Relaxed structures from a DFT study of interstitial N at the threading screw (c-type) dislocation in GaN (P63mc)

They can include metastable forms and reference structures, such as a clean host or a free molecule. Learned potentials proposed many of the starting structures, and made any amorphous part.

The defect in the dipole's cell (Ga336N337, charge +1), relaxed in r2SCAN:
673
Lattice="17.5781 -19.2567 2.5678 20.6375 19.2567 -2.5087 0 0 10.3674" pbc="T T T"
N 15.372 13.317 -1.382
N 16.96 10.545 -1.336
N 23.312 10.56 -1.304
N 24.898 13.321 -1.29
N 20.136 10.556 -1.242
N 18.544 13.319 -1.18
N 21.724 13.322 -1.156
N 23.301 16.087 -0.984
Ga 13.747 8.704 -0.919
Ga 26.522 8.72 -0.889
N 20.125 16.08 -0.933
Ga 15.342 11.459 -0.797
Ga 15.339 5.954 -0.663
Ga 24.911 5.989 -0.684
Ga 16.936 8.709 -0.685
Ga 23.326 8.726 -0.67
Ga 24.928 11.469 -0.732
Ga 20.131 8.719 -0.6
Ga 18.535 11.462 -0.615
Ga 21.732 11.467 -0.595
Ga 16.937 14.211 -0.559
Ga 18.532 5.968 -0.515
Ga 21.723 5.98 -0.521
Ga 20.134 14.208 -0.45
Ga 23.328 14.216 -0.505
Ga 23.302 3.245 -0.362
Ga 16.941 3.217 -0.334
Ga 20.125 3.229 -0.29
N 4.261 3.242 -0.248
Ga 18.537 16.952 -0.218
Ga 21.72 16.959 -0.214
Ga 12.192 0.462 0.016
Ga 15.37 0.468 -0.015
Ga 18.543 0.472 -0.007
Ga 21.698 0.484 -0.006
N 32.825 3.201 0.044
N 7.502 3.233 0.056
N 9.265 0.389 0.231
Ga 2.65 2.288 0.239
Ga 23.349 -2.27 0.36
Ga 5.839 2.286 0.353
Ga 34.486 2.265 0.421
N 28.205 -3.192 0.478
Ga 13.816 -2.286 0.476
N 31.228 5.939 0.493
N 9.056 5.956 0.498
Ga 26.516 -2.244 0.584
N 29.577 3.152 0.686
N 10.621 8.715 0.691
N 29.657 8.715 0.74
Ga 24.958 -5.03 0.77
N 8.947 -3.153 0.774
Ga 31.278 2.262 0.751
N 10.741 3.219 0.803
N 7.43 -5.935 0.919
Ga 12.238 -5.028 0.905
Ga 10.631 -2.247 0.935
Ga 9.056 2.385 0.869
Ga 7.4 5.034 0.87
Ga 32.886 5.024 0.873
N 28.065 5.944 0.931
N 12.221 5.953 0.967
N 13.79 8.711 1.037
Ga 10.648 -7.777 1.142
Ga 26.559 -7.79 1.075
Ga 8.988 7.783 1.145
N 26.488 8.719 1.067
Ga 28.12 -5.026 1.184
N 31.356 -3.141 1.171
N 15.382 11.464 1.157
N 24.901 11.489 1.224
N 5.818 -3.171 1.317
N 26.474 3.17 1.33
Ga 29.705 4.999 1.329
N 15.367 5.93 1.294
N 24.897 5.952 1.27
N 16.958 8.7 1.269
N 23.312 8.718 1.284
N 18.55 11.47 1.338
Ga 29.734 -7.788 1.444
Ga 9.062 -4.991 1.362
N 13.794 3.143 1.433
Ga 10.584 5.027 1.387
N 18.543 5.941 1.44
N 21.721 5.951 1.434
N 20.134 8.711 1.353
N 21.725 11.479 1.358
N 16.973 14.233 1.395
N 23.312 14.247 1.45
Ga 7.478 -7.779 1.498
N 34.52 -3.163 1.545
Ga 29.66 -2.339 1.54
N 27.802 0.293 1.529
Ga 12.163 7.792 1.533
Ga 28.116 7.789 1.546
N 20.139 14.235 1.503
N 16.96 3.172 1.622
N 23.307 3.188 1.594
Ga 13.753 10.545 1.647
Ga 31.321 -5.037 1.69
N 7.168 -0.377 1.662
N 29.05 -0.309 1.74
N 20.135 3.185 1.666
Ga 26.525 10.557 1.715
N 18.554 16.994 1.736
N 21.721 16.998 1.741
Ga 5.88 -5.038 1.786
N 4.179 -0.396 1.81
Ga 28.088 2.242 1.838
Ga 26.52 5.05 1.811
Ga 15.343 7.789 1.837
Ga 24.927 7.807 1.844
Ga 15.36 13.276 1.848
Ga 7.401 -2.258 1.888
N 1.052 -0.415 1.865
N 32.982 -0.361 1.914
N 36.125 -0.417 1.944
N 15.399 0.397 1.94
N 18.561 0.422 1.948
N 21.72 0.43 1.95
N 24.867 0.414 1.914
Ga 13.748 5.031 1.863
Ga 16.945 10.537 1.893
Ga 23.334 10.557 1.926
Ga 24.933 13.311 1.938
N 12.244 0.292 1.971
Ga 12.225 2.221 2.049
Ga 18.538 7.797 1.993
Ga 21.733 7.807 1.996
Ga 20.138 10.548 1.988
Ga 18.544 13.288 2.049
Ga 16.941 5.046 2.091
Ga 23.325 5.063 2.071
Ga 21.738 13.298 2.074
Ga 4.259 -2.285 2.192
N 20.187 -2.328 2.247
Ga 32.924 -2.275 2.19
N 2.639 2.35 2.194
Ga 20.133 5.056 2.153
Ga 23.332 16.051 2.243
N 15.416 -16.029 2.329
N 18.626 -16.022 2.261
N 17.002 -2.338 2.269
N 23.381 -2.331 2.32
Ga 8.808 0.343 2.305
N 29.826 0.436 2.337
Ga 15.37 2.29 2.31
Ga 24.905 2.316 2.253
N 5.818 2.379 2.303
Ga 20.14 16.037 2.295
N 13.827 -2.363 2.427
Ga 18.546 2.303 2.386
Ga 21.725 2.313 2.379
N 34.501 2.351 2.381
N 17.013 -13.289 2.513
N 20.222 -13.284 2.513
N 18.604 -5.074 2.476
N 21.8 -5.07 2.522
N 18.613 -10.55 2.607
N 17.008 -7.816 2.628
N 20.21 -7.81 2.611
N 15.41 -5.085 2.579
N 26.59 -2.364 2.568
Ga 2.627 0.461 2.597
Ga 5.73 0.472 2.586
N 13.802 -13.294 2.671
N 23.433 -13.286 2.689
N 15.407 -10.555 2.689
N 21.819 -10.547 2.681
N 23.41 -7.807 2.748
N 24.994 -5.068 2.725
Ga 13.835 -0.461 2.746
Ga 16.984 -0.454 2.691
Ga 26.363 -0.485 2.736
Ga 20.142 -0.448 2.689
Ga 23.287 -0.441 2.703
Ga 34.588 0.453 2.724
Ga 37.705 0.454 2.686
N 31.367 2.486 2.716
Ga 17.039 -16.973 2.819
N 13.808 -7.823 2.796
N 8.972 2.271 2.825
N 7.43 5.063 2.823
N 32.886 5.124 2.826
N 12.198 -10.551 2.918
N 25.021 -10.545 2.912
N 12.227 -5.097 2.857
N 10.675 -2.425 2.895
Ga 31.673 0.626 2.891
N 26.605 -7.785 3.032
Ga 18.597 -3.205 2.968
Ga 21.773 -3.199 2.999
Ga 4.22 3.214 2.979
Ga 15.434 -14.224 3.143
Ga 18.621 -14.22 3.067
Ga 21.804 -14.219 3.148
N 10.607 -7.781 3.099
N 28.202 -5.02 3.145
Ga 15.431 -3.214 3.06
Ga 10.715 -0.539 3.105
N 9.035 7.772 3.103
Ga 17.023 -11.47 3.243
Ga 20.207 -11.466 3.24
Ga 17.019 -5.964 3.199
Ga 20.195 -5.957 3.174
Ga 24.954 -3.198 3.168
Ga 15.43 -8.721 3.343
Ga 18.611 -8.714 3.255
Ga 21.793 -8.711 3.318
Ga 23.373 -5.955 3.301
N 9.008 -4.998 3.323
Ga 7.387 3.181 3.269
Ga 32.98 3.274 3.281
N 10.63 4.975 3.348
N 29.649 5.017 3.286
Ga 13.834 -11.468 3.397
Ga 23.389 -11.466 3.399
N 29.783 -7.779 3.401
Ga 13.847 -5.98 3.381
Ga 12.296 -3.246 3.36
Ga 24.975 -8.708 3.532
N 7.434 -7.765 3.456
N 29.912 -2.315 3.479
N 12.205 7.759 3.491
N 28.072 7.781 3.503
Ga 12.237 -8.713 3.573
Ga 26.553 -5.94 3.599
N 31.398 -5.041 3.641
N 13.789 10.537 3.602
Ga 10.65 -11.481 3.69
Ga 10.652 -5.942 3.725
N 5.846 -4.987 3.744
Ga 28.188 -3.188 3.711
Ga 8.983 5.928 3.723
Ga 31.302 5.945 3.716
N 26.489 10.554 3.671
N 7.431 -2.175 3.847
N 27.969 2.258 3.775
N 13.795 4.99 3.821
N 26.464 5.04 3.764
N 15.375 7.77 3.792
N 24.895 7.798 3.798
N 16.962 10.544 3.847
N 15.375 13.313 3.8
Ga 9.063 -8.705 3.903
Ga 28.149 -8.707 3.866
Ga 29.68 3.186 3.872
N 18.549 7.785 3.946
N 21.722 7.795 3.949
Ga 10.573 8.702 3.919
N 20.137 10.555 3.941
N 23.313 10.559 3.88
N 24.898 13.321 3.894
Ga 29.741 -5.956 4.036
Ga 9.079 -3.172 3.979
N 12.241 2.178 3.994
Ga 10.566 3.14 3.995
N 16.962 5.016 4.045
N 23.302 5.037 4.025
Ga 29.704 8.713 3.966
N 18.546 13.317 4.003
N 21.724 13.322 4.028
Ga 7.479 -5.939 4.146
N 4.261 -2.237 4.148
N 32.989 -2.248 4.141
N 20.134 5.03 4.106
N 24.868 2.278 4.205
Ga 12.153 5.935 4.195
Ga 28.115 5.959 4.159
N 23.299 16.088 4.2
N 15.377 2.248 4.264
N 18.549 2.266 4.34
N 21.717 2.275 4.333
Ga 13.748 8.702 4.265
Ga 26.524 8.719 4.294
N 20.122 16.082 4.251
Ga 31.371 -3.263 4.398
Ga 15.343 11.457 4.386
Ga 5.902 -3.182 4.542
Ga 29.905 -0.629 4.465
N 2.663 0.501 4.55
N 5.858 0.535 4.518
Ga 26.495 3.255 4.542
Ga 15.34 5.953 4.521
Ga 24.917 5.985 4.499
Ga 16.938 8.708 4.499
Ga 23.328 8.725 4.513
Ga 24.928 11.469 4.452
N 16.965 -0.492 4.645
N 20.141 -0.485 4.642
N 37.705 0.494 4.639
Ga 20.133 8.718 4.583
Ga 18.536 11.46 4.569
Ga 21.733 11.467 4.588
Ga 16.938 14.206 4.625
N 13.77 -0.511 4.702
N 23.295 -0.485 4.655
N 26.404 -0.477 4.68
N 34.552 0.493 4.681
Ga 13.738 3.202 4.655
Ga 18.535 5.967 4.669
Ga 21.726 5.978 4.663
Ga 20.133 14.209 4.733
Ga 23.327 14.216 4.679
N 17.038 -16.917 4.775
Ga 34.533 -3.232 4.767
Ga 27.99 0.548 4.845
N 31.443 0.466 4.792
Ga 16.944 3.216 4.85
Ga 23.313 3.243 4.822
N 18.588 -3.229 4.922
Ga 7.513 -0.407 4.901
N 4.263 3.242 4.935
Ga 20.131 3.227 4.895
N 18.62 -14.173 5.021
N 15.384 -3.235 5.016
N 21.79 -3.227 4.956
Ga 4.274 -0.453 5.045
Ga 18.531 16.951 4.967
Ga 21.717 16.96 4.971
N 15.427 -14.172 5.098
N 21.813 -14.165 5.101
N 20.204 -5.966 5.128
N 24.999 -3.227 5.128
Ga 1.085 -0.466 5.097
N 10.464 -0.409 5.084
Ga 24.853 0.517 5.142
N 17.015 -11.438 5.196
N 20.215 -11.437 5.193
N 18.61 -8.702 5.207
N 17 -5.967 5.152
Ga 33.007 -0.516 5.181
Ga 36.138 -0.478 5.179
Ga 12.194 0.462 5.2
Ga 15.374 0.468 5.169
Ga 18.55 0.472 5.178
Ga 21.716 0.483 5.18
N 7.503 3.232 5.24
N 32.867 3.24 5.238
N 15.407 -8.7 5.296
N 21.813 -8.705 5.272
N 13.791 -5.967 5.337
N 23.41 -5.967 5.257
N 12.161 -3.211 5.323
N 13.818 -11.426 5.35
N 23.416 -11.446 5.353
N 9.265 0.388 5.415
Ga 2.653 2.288 5.423
Ga 18.632 -16.046 5.49
N 12.198 -8.706 5.529
N 25.017 -8.713 5.488
Ga 16.995 -2.285 5.498
Ga 20.178 -2.28 5.476
Ga 23.36 -2.269 5.547
Ga 5.84 2.286 5.537
Ga 15.469 -16.046 5.556
N 10.611 -11.469 5.647
N 26.617 -5.952 5.557
Ga 34.506 2.274 5.612
Ga 17.035 -13.293 5.742
Ga 20.209 -13.293 5.743
N 10.588 -5.942 5.685
Ga 18.602 -5.036 5.707
N 28.262 -3.172 5.658
Ga 13.817 -2.285 5.659
N 9.056 5.955 5.681
N 31.241 5.954 5.676
Ga 18.615 -10.541 5.838
N 28.199 -8.72 5.823
Ga 20.202 -7.788 5.842
Ga 15.419 -5.04 5.809
Ga 21.785 -5.033 5.752
Ga 26.548 -2.276 5.77
N 29.61 3.185 5.833
Ga 13.868 -13.27 5.9
Ga 23.386 -13.3 5.916
Ga 15.436 -10.535 5.92
Ga 21.797 -10.543 5.911
N 9.02 -8.709 5.859
Ga 17.019 -7.788 5.859
Ga 31.314 2.29 5.897
N 10.621 8.71 5.875
N 29.659 8.719 5.923
Ga 13.831 -7.792 6.025
Ga 23.385 -7.79 5.978
N 29.791 -5.948 5.991
Ga 24.964 -5.029 5.958
N 8.946 -3.152 5.958
N 10.742 3.218 5.987
Ga 24.981 -10.552 6.139
Ga 12.242 -10.545 6.144
N 7.43 -5.934 6.103
Ga 12.239 -5.027 6.089
Ga 10.631 -2.247 6.119
Ga 9.056 2.384 6.053
Ga 7.4 5.033 6.054
Ga 32.9 5.041 6.065
N 28.074 5.947 6.116
N 12.222 5.951 6.151
N 13.791 8.706 6.22
Ga 10.649 -7.775 6.326
Ga 26.564 -7.785 6.257
N 31.366 -3.153 6.344
Ga 8.987 7.781 6.329
N 26.489 8.72 6.25
N 15.387 11.453 6.34
Ga 28.142 -5.011 6.364
N 24.902 11.489 6.407
Ga 9.062 -4.99 6.545
N 5.817 -3.171 6.501
N 26.495 3.165 6.5
Ga 29.72 5.008 6.505
N 15.368 5.927 6.478
N 24.902 5.949 6.453
N 16.961 8.696 6.453
N 20.136 8.709 6.537
N 23.313 8.717 6.467
N 18.552 11.468 6.522
N 21.726 11.478 6.542
Ga 29.737 -7.79 6.629
N 13.796 3.142 6.617
Ga 10.584 5.026 6.57
N 18.546 5.938 6.623
N 21.725 5.948 6.618
N 16.976 14.228 6.579
N 23.312 14.248 6.634
Ga 7.478 -7.778 6.682
N 34.522 -3.168 6.725
Ga 12.163 7.79 6.717
Ga 28.118 7.792 6.729
N 20.14 14.235 6.687
Ga 29.713 -2.241 6.765
N 7.167 -0.376 6.846
N 16.963 3.17 6.806
N 20.142 3.182 6.85
N 23.323 3.182 6.779
Ga 13.755 10.539 6.83
Ga 31.323 -5.034 6.871
N 28.22 0.352 6.872
Ga 26.525 10.557 6.899
N 18.551 16.991 6.921
N 21.72 16.998 6.925
Ga 5.879 -5.037 6.97
N 4.175 -0.395 6.994
Ga 28.133 2.297 6.994
Ga 13.749 5.03 7.047
Ga 26.527 5.05 6.988
Ga 15.344 7.786 7.02
Ga 24.929 7.806 7.027
Ga 15.366 13.262 7.029
Ga 7.4 -2.257 7.072
N 1.041 -0.414 7.051
N 32.916 -0.391 7.131
N 36.092 -0.416 7.135
N 15.403 0.397 7.124
N 18.571 0.421 7.132
N 21.749 0.426 7.134
N 24.933 0.413 7.09
Ga 16.948 10.532 7.077
Ga 23.335 10.556 7.109
Ga 24.933 13.311 7.122
N 29.515 -0.285 7.179
N 12.246 0.292 7.154
Ga 12.226 2.221 7.232
Ga 18.54 7.794 7.177
Ga 21.735 7.805 7.179
Ga 20.14 10.547 7.172
Ga 18.546 13.286 7.232
Ga 16.943 5.045 7.275
Ga 20.137 5.054 7.336
Ga 23.33 5.06 7.255
Ga 21.738 13.298 7.257
N 18.632 -16.019 7.445
Ga 4.258 -2.284 7.376
N 20.194 -2.327 7.431
Ga 32.914 -2.311 7.38
N 2.634 2.349 7.378
Ga 24.927 2.314 7.44
Ga 23.332 16.052 7.427
N 15.43 -16.021 7.513
N 17.005 -2.337 7.452
N 23.396 -2.328 7.504
Ga 8.807 0.344 7.49
Ga 15.372 2.29 7.494
N 5.815 2.379 7.486
Ga 20.139 16.037 7.478
N 13.829 -2.363 7.611
Ga 18.551 2.302 7.57
Ga 21.735 2.31 7.562
N 34.468 2.336 7.568
N 17.018 -13.285 7.697
N 20.224 -13.282 7.697
N 18.606 -5.072 7.66
N 21.802 -5.067 7.706
N 26.628 -2.386 7.737
N 18.615 -10.547 7.791
N 17.01 -7.813 7.812
N 20.211 -7.808 7.795
N 15.412 -5.083 7.762
Ga 26.5 -0.473 7.835
Ga 2.619 0.46 7.782
Ga 5.727 0.473 7.77
N 13.814 -13.28 7.857
N 23.433 -13.287 7.873
N 15.412 -10.549 7.874
N 21.819 -10.546 7.865
N 23.41 -7.805 7.932
N 24.997 -5.062 7.911
Ga 13.837 -0.461 7.93
Ga 16.99 -0.454 7.874
Ga 20.157 -0.447 7.871
Ga 23.331 -0.439 7.888
Ga 34.526 0.442 7.921
Ga 31.407 0.529 7.933
Ga 37.684 0.452 7.871
N 31.257 2.399 7.875
Ga 17.047 -16.971 8.005
N 13.81 -7.821 7.979
N 12.227 -5.096 8.041
N 8.97 2.271 8.009
N 7.428 5.062 8.007
N 32.86 5.071 8.019
N 12.203 -10.545 8.101
N 25.019 -10.549 8.095
N 10.675 -2.424 8.078
N 26.599 -7.799 8.213
Ga 15.433 -3.213 8.243
Ga 18.601 -3.204 8.151
Ga 21.781 -3.195 8.182
Ga 4.216 3.213 8.162
Ga 15.44 -14.218 8.328
Ga 18.624 -14.218 8.252
Ga 21.805 -14.219 8.332
N 10.608 -7.779 8.283
N 28.193 -5.067 8.323
Ga 10.716 -0.538 8.288
N 9.034 7.772 8.287
Ga 17.025 -11.467 8.427
Ga 20.207 -11.465 8.424
Ga 18.612 -8.712 8.439
Ga 17.02 -5.962 8.383
Ga 20.197 -5.955 8.358
Ga 24.971 -3.182 8.351
Ga 15.431 -8.717 8.528
Ga 21.793 -8.71 8.502
Ga 23.374 -5.951 8.484
N 9.009 -4.997 8.506
Ga 12.297 -3.245 8.544
Ga 7.385 3.181 8.453
Ga 32.902 3.199 8.452
N 10.629 4.975 8.532
N 29.639 5.004 8.473
Ga 13.839 -11.46 8.583
Ga 23.388 -11.468 8.583
N 7.434 -7.764 8.639
N 29.784 -7.792 8.586
Ga 13.848 -5.978 8.565
Ga 24.971 -8.714 8.715
N 29.899 -2.469 8.7
N 12.204 7.759 8.675
N 28.071 7.781 8.686
Ga 12.238 -8.709 8.757
Ga 26.543 -5.959 8.779
N 31.408 -5.072 8.824
N 13.788 10.539 8.786
Ga 10.654 -11.473 8.874
Ga 10.653 -5.94 8.909
N 5.846 -4.987 8.928
Ga 28.161 -3.249 8.883
N 26.455 5.043 8.944
Ga 8.983 5.928 8.906
Ga 31.293 5.934 8.901
N 26.489 10.554 8.855
Ga 28.147 -8.713 9.049
N 7.43 -2.175 9.031
N 27.941 2.284 8.955
N 13.793 4.99 9.005
N 15.373 7.772 8.976
N 24.893 7.8 8.981
Ga 9.064 -8.703 9.087
Ga 29.646 3.189 9.096
N 18.547 7.786 9.13
N 21.721 7.796 9.132
Ga 10.572 8.702 9.103
Ga 29.744 -5.969 9.217
Ga 9.079 -3.171 9.162
N 12.239 2.178 9.177
Ga 10.565 3.14 9.179
N 16.96 5.017 9.229
N 23.297 5.039 9.208
Ga 29.703 8.71 9.15
Ga 7.479 -5.938 9.33
N 32.983 -2.277 9.327
N 4.26 -2.236 9.332
Ga 29.691 -0.675 9.299
N 20.131 5.031 9.29
Ga 28.107 5.96 9.343
N 15.375 2.248 9.448
N 24.856 2.279 9.392
Ga 12.153 5.935 9.378
N 18.545 2.267 9.523
N 21.709 2.276 9.515
Ga 31.381 -3.299 9.598
Ga 5.902 -3.182 9.726
N 2.657 0.501 9.733
N 5.856 0.535 9.701
Ga 26.472 3.271 9.745
N 16.96 -0.493 9.827
N 20.129 -0.486 9.823
N 23.264 -0.487 9.837
N 26.299 -0.524 9.766
N 37.689 0.491 9.823
Ga 13.736 3.203 9.839
N 13.767 -0.512 9.885
N 31.277 0.358 9.897
Ga 27.862 0.539 9.904
N 34.508 0.479 9.867
N 17.024 -16.919 9.961
Ga 34.532 -3.235 9.954
N 18.583 -3.231 10.106
N 21.782 -3.23 10.138
Ga 7.511 -0.407 10.084
N 18.615 -14.175 10.206
N 15.382 -3.237 10.199
Ga 4.271 -0.453 10.228
N 15.417 -14.182 10.282
N 21.81 -14.166 10.285
N 16.997 -5.971 10.336
N 20.201 -5.968 10.312
N 24.987 -3.228 10.311
Ga 1.076 -0.465 10.278
Ga 32.909 -0.504 10.304
N 10.463 -0.409 10.268
Ga 24.824 0.507 10.315
N 17.01 -11.443 10.38
N 20.212 -11.438 10.377
N 18.607 -8.705 10.391
N 23.405 -5.969 10.44
Ga 36.111 -0.479 10.355
N 13.808 -11.446 10.537
N 23.414 -11.447 10.537
N 15.403 -8.708 10.481
N 21.811 -8.706 10.455
N 13.79 -5.97 10.521
N 12.161 -3.212 10.507
Ga 15.444 -16.056 10.741
Ga 18.622 -16.048 10.674
N 12.197 -8.711 10.714
N 25.013 -8.717 10.672
N 26.605 -5.962 10.739
Ga 16.992 -2.286 10.682
Ga 20.172 -2.281 10.658
N 10.608 -11.478 10.832
Ga 17.026 -13.3 10.926
Ga 20.205 -13.295 10.927
N 10.588 -5.944 10.868
Ga 18.599 -5.038 10.89
Ga 21.782 -5.035 10.935
Ga 18.612 -10.544 11.022
N 9.02 -8.711 11.043
N 28.196 -8.721 11.007
Ga 17.016 -7.793 11.043
Ga 20.199 -7.79 11.026
Ga 15.417 -5.042 10.993
Ga 13.847 -13.299 11.083
Ga 23.384 -13.301 11.1
Ga 15.429 -10.546 11.104
Ga 21.795 -10.544 11.094
Ga 13.829 -7.796 11.21
Ga 23.383 -7.792 11.161
N 29.782 -5.942 11.176
Ga 12.239 -10.552 11.329
Ga 24.979 -10.554 11.324
